First-principles data

Crystal	Functional	Formation enthalpy [eV/atom]	expt.
hexagonal barium chloride	r²SCAN0	-3.0	BaCl2 (Pnma): formation enthalpy -855 kJ/mol (298 K)